We ran PBEsol on SiO2: α-quartz with 3 C added, structure 6b2c42 and found that its energy relative to the initial configuration is -6.41 eV.

When BaMg2Ge2(114) surface [I4/mmm] is calculated with r2SCAN, the surface energy per unit area is 0.76 J/m².